Simulation summary

Q: What does MACE-MPA-0 (machine-learned potential) give for Zr2HfPdSi4 (space group Pm) (+3.6% uniaxial strain along [100], other dimensions held)?
A: The E_strained − E_unstrained is 14.49 meV/atom and the axial stress under uniaxial loading (tensile positive) is 7.120 GPa.